DFT results

[r2SCAN] Sc3Ag2 in I4/mmm: formation energy = -0.20 eV/atom